Computed values

formula  space group  case  theory  remark  ¹³⁹La isotropic hyperfine coupling constant [MHz]  anisotropic ¹³⁹La hyperfine coupling constant b (A∥ = a + 2b) [MHz]
hexagonal La2O3  P-3m1  Zn on La's site, charge +2, spin 3/2, about C3v symmetry, nucleus: La with 7 O at 2.32 to 2.78 Å, 5.33 Å from the atom with the most spin, mean of 3 alike  PBEsol on HSE06 geometries  a lower, rearranged state exists; the ground state is unsure; the isotropic part lacks core polarization  -0.43  1.70